* KPaF6 (potassium hexafluoroprotactinate(V)) [No. 163]: HSE06 hybrid DFT theoretical minimum vertical gap between the valence and conduction bands 7.02 eV
* AsCl6 [R-3m]: r2SCAN+D4 mass density 2.42 g/cm3